Simulation summary

- gaseous Ni(NH2), name: amidonickel: binary-encounter-Bethe (BEB) theory on G0W0 levels//ωB97X-D3(BJ) (remark: not checked against measurements) electron-impact ionization rate coefficient (Maxwellian electrons, kT = 2 eV) 5.4e-16 m³/s, electron-impact ionization rate coefficient (Maxwellian electrons, kT = 3 eV) 3.1e-15 m³/s, electron-impact ionization rate coefficient (Maxwellian electrons, kT = 5 eV) 1.5e-14 m³/s, electron-impact ionization rate coefficient (Maxwellian electrons, kT = 10 eV) 6e-14 m³/s